With r²SCAN ΔSCF on r²SCAN+rVV10 geometries, we obtain for a Si atom (bonded to 3 H and N; one of 3 alike) of intact adsorbed trisilylamine on Si0.5Ge0.5(100)-p(2×2) (clean, asymmetric-dimer model) (coverage 0.82 × 10¹⁴ cm⁻²) (remark: not checked against measurements; one random arrangement of the alloy; at best metastable, as a reacted form is lower) a ΔBE(Si 2p3/2) vs. Si bonded to 3 H and N in SiH3(NSi2H6)(g) of -0.51 eV, an initial-state contribution to the Si 2p3/2 core-level shift relative to Si bonded to 3 H and N in gaseous SiH3(NSi2H6) of 1.46 eV and a relaxation part of the Si 2p3/2 core-level binding-energy shift relative to Si with 3 H and N neighbors in isolated gas-phase SiH3(NSi2H6) of -1.97 eV. Calculations on a Si atom (in C6H16NSi; bonded to 2 H and N, and to O of the surface) of reacted SiH3(NiPr2) (split into C6H16NSi (on Hf and O) and H (on Hf)) on bare m-HfO2(001) surface (coverage 0.95 × 10¹⁴ cm⁻²) with HSE06 ΔSCF on r²SCAN+rVV10 geometries (remark: not checked against measurements; the surface is metastable, as it has a lower form; other products may be lower) yield a ΔBE(Si 2p3/2) vs. Si bonded to 3 H and N in SiH3(NiPr2)(g) of 0.82 eV. Calculations on a Si atom (in SiH; bonded to H, and to 3 Pd of the surface) of the adsorbed product of the step SiH4 → SiH3* + H* on pristine Pd(111) (coverage 0.95 × 10¹⁴ cm⁻²) with PBEsol ΔSCF on r²SCAN+rVV10 geometries (remark: not checked against measurements; the product may have lower forms) yield a shift in Si 2p3/2 core ionisation energy (binding energy plus adsorbate-free surface work function) relative to silicon attached to 4 H in SiH4 gas of -1.78 eV. Calculations on a Si atom (in C4H12NO3Si; bonded to O, N and C, and to O of the surface) of the adsorbed product of the step O-SiMe2(NMe2)* + O3 → O-SiMe(NMe2)(OOOMe)* (earlier: SiMe2(NMe2)2 binds at O-H and loses NMe2 as HNMe2) on (101) face of alpha-cristobalite SiO2 carrying 4.9 hydroxyls per square nanometre as single silanols (coverage 0.61 × 10¹⁴ cm⁻²) with PBEsol ΔSCF on r²SCAN+rVV10 geometries (remark: not checked against measurements; the product may have lower forms) yield a change in Si 2p3/2 binding energy from that of Si bonded to 2 N and 2 C in bis(dimethylamino)dimethylsilane (BDMADMS) vapour of 1.32 eV. Calculations on a Si atom (bonded to 2 H and 2 N, and to 2 Ru of the surface) of intact adsorbed SiH2(NHtBu)2 on Ru(0001) with 1 ML of H in fcc sites (coverage 0.63 × 10¹⁴ cm⁻²) with RPBE ΔSCF on r²SCAN+rVV10 geometries (remark: not checked against measurements; at best metastable, as a reacted form is lower) yield a core-level Si 2p3/2 binding-energy shift (relative to Si bonded to 2 H and 2 N in gaseous SiH2(NHtBu)2, after adding the adsorbate-free surface's work function) of -0.65 eV. Calculations on a Si atom (in CH3Cl2Si; bonded to C and 2 Cl, and to Si of the surface) of reacted SiMeCl3 (split into CH3Cl2Si (on Si and Ti) and Cl (on Ti)) on bare, unpassivated (001) surface of the C54 polymorph of TiSi2 (coverage 0.64 × 10¹⁴ cm⁻²) with RPBE ΔSCF on r²SCAN+rVV10 geometries (remark: not checked against measurements; the thin slab distorts; the surface is metastable, as it has a lower form; other products may be lower) yield a core-level Si 2p3/2 binding-energy shift (relative to Si bonded to C and 3 Cl in gaseous SiMeCl3, after adding the adsorbate-free surface's work function) of -3.66 eV. Calculations on a Si atom (bonded to 4 Cl, and to 2 O of the surface) of intact adsorbed SiCl4 on OH-terminated m-ZrO2(-111) (4.5 bridging OH nm⁻²) (coverage 0.75 × 10¹⁴ cm⁻²) with HSE06 ΔSCF on r²SCAN+rVV10 geometries (remark: not checked against measurements; partly dissociated, with a bond stretched by over 18%; a bond of the surface opens) yield a ΔEB(Si 2p3/2) relative to Si bound to 4 Cl in SiCl4(g) of -2.39 eV. With HSE06 ΔSCF on r²SCAN+rVV10 geometries, we obtain for a Si atom (bonded to 3 Cl and Si; one of 2 alike) of intact adsorbed Si2Cl6 on bare AlN(10-10) (coverage 1.08 per nm²) (remark: not checked against measurements; at best metastable, as a reacted form is lower; less sure, as electrons probably drifted into a level that the hole pulls down) a Si 2p3/2 core-level shift with respect to Si bound to 3 Cl and another Si in gaseous Si2Cl6 of -0.34 eV. Calculations on a Si atom (in ClH2Si; bonded to 2 H and Cl, and to 4 Cu of the surface) of the adsorbed product of the step SiH2Cl2 → SiH2Cl* + Cl* on pristine Cu(100) (coverage 0.99 × 10¹⁴ cm⁻²) with PBEsol ΔSCF on r²SCAN+rVV10 geometries (remark: not checked against measurements; the product may have lower forms) yield a work-function-corrected Si 2p3/2 BE shift (adsorbate-free surface Φ added) relative to Si coordinated by 2 H and 2 Cl in gas-phase SiH2Cl2 of -3.52 eV. Calculations on a Si atom (in SiH3; bonded to 3 H, and to Au of the surface) of the adsorbed product of the step SiH4 → SiH3* + H* on pristine Au(111) (coverage 0.86 × 10¹⁴ cm⁻²) with PBEsol ΔSCF on r²SCAN+rVV10 geometries (remark: not checked against measurements; the real surface's full reconstruction is left out; the product may have lower forms) yield a shift in Si 2p3/2 core ionisation energy (binding energy plus adsorbate-free surface work function) relative to silicon attached to 4 H in SiH4 gas of -2.54 eV. Calculations on a Si atom (in SiH3; bonded to 3 H, and to 2 Ti of the surface) of the adsorbed product of the step SiH4 → SiH3* + H* on clean TiN(100) surface (coverage 0.86 × 10¹⁴ cm⁻²) with r²SCAN ΔSCF on r²SCAN+rVV10 geometries (remark: not checked against measurements; the program warned about the relaxation's electronic state; the product may have lower forms) yield a shift in Si 2p3/2 core ionisation energy (binding energy plus adsorbate-free surface work function) relative to silicon attached to 4 H in SiH4 gas of -4.70 eV, a Si 2p3/2 binding-energy shift excluding final-state relaxation, with the pre-adsorption surface work function added (reference: Si bonded to 4 H in gas-phase SiH4) of -1.57 eV and a final-state (FS) term of the Si 2p3/2 CLS (ref. Si bound to 4 H in SiH4 gas, adsorbate-free surface WF added) of -3.13 eV. With PBEsol ΔSCF on r²SCAN+rVV10 geometries, we obtain for a Si atom (in SiH3; bonded to 3 H, and to O of the surface) of reacted SiH4 (split into SiH3 (on O) and H (on Zn)) on hydroxylated wurtzite ZnO(0001), with 5.6 bridging OH per nm² (coverage 0.92 per nm²) (remark: not checked against measurements; the slab has an unscreened polarization field; other products may be lower) a ΔEB(Si 2p3/2) relative to Si bound to 4 H in SiH4(g) of -3.24 eV. With HSE06 ΔSCF on r²SCAN+rVV10 geometries, we obtain for a Si atom (in Cl3Si; bonded to 3 Cl, and to Si of the surface) of the adsorbed product of the step SiCl3* → SiCl2* + Cl* (earlier: Si2Cl6 dissociates at its bond to SiCl3; SiCl3 = trichlorosilyl) on bare β-Si3N4 (0001) surface (coverage 0.67 × 10¹⁴ cm⁻²) (remark: not checked against measurements; the surface is metastable, as it has a lower form; the product may have lower forms) a Si 2p3/2 core-level shift with respect to Si bound to 3 Cl and another Si in gaseous Si2Cl6 of -1.62 eV. With PBEsol ΔSCF on r²SCAN+rVV10 geometries, we obtain for a Si atom (bonded to 2 H and 2 I, and to N of the surface) of intact adsorbed SiH2I2 on Si(100)-(2×1), with one NH2 and one H on each dimer, and every NH2 on the same side of the row (coverage 0.85 per nm²) (remark: not checked against measurements; at best metastable, as a reacted form is lower) a Si 2p3/2 core-level shift (CLS) referenced to Si with 2 H and 2 I neighbors in the free SiH2I2 molecule of -2.59 eV. With PBEsol ΔSCF on r²SCAN+rVV10 geometries, we obtain for a Si atom (bonded to 3 C and Cl) of intact adsorbed SiMe3Cl on clean 4H-SiC (11-20) (coverage 0.93 × 10¹⁴ cm⁻²) (remark: not checked against measurements; at best metastable, as a reacted form is lower; less sure, as electrons probably drifted into a level that the hole pulls down) a Si 2p3/2 CLS (ref.: Si bonded to 3 C and 1 Cl in gas-phase TMSCl) of 0.15 eV.